{"compound": "tetragonal NaSrFe2O6", "space_group": "P4/mmm", "method": "r²SCAN+U", "calculated band gap [eV]": 0.0}
{"compound": "AcAs", "space_group": "Fm-3m", "method": "HSEsol", "calculated least direct gap [eV]": 0.58, "density [g/cm³]": 7.73, "energy above competing phases [meV/atom]": -395}
{"compound": "rhombohedral SrCu2Ga", "space_group": "R-3m", "method": "PBE", "density [g/cm³]": 5.53, "energy above competing phases [meV/atom]": -22, "cohesive energy [eV/atom]": 3.08, "states at Fermi level [per eV per atom]": 0.50}
{"compound": "monoclinic Tl4TiS4", "space_group": "Cc", "method": "PBE", "calculated band gap [eV]": 2.5}
{"compound": "BaCaLu2O5", "space_group": "Cmcm", "method": "HSE06", "volume [Å³ per atom]": 15}
{"compound": "CeRe3B2", "space_group": "P6/mmm", "method": "r2SCAN", "net moment [μB per atom]": 0.0}
{"compound": "Na2CoMnO4", "space_group": "P2/m", "method": "r2SCAN", "energy of formation [eV per atom]": -1.8}
{"compound": "tetragonal ZnBeF4", "space_group": "I-4", "method": "r²SCAN+rVV10", "volume [Å³ per atom]": 14}